First-principles data

C$_{22}$H$_{13}$F [P2$_1$] by r²SCAN+rVV10 => electron effective mass along [010] 1.6 m_0, electron effective mass m$_e$* at 5° from a 15 m_0